First-principles data

formula  system  functional  remark  segregation energy from its most stable form, off the lattice sites beside an empty Si site, in bulk NiSi2 (negative if bound) (most stable site) [eV]
W substituting for Si at the Σ11 (113)[1-10] symmetric tilt grain boundary in fluorite NiSi2  one solute atom per 0.72 nm²  r²SCAN  not checked against measurements  -0.75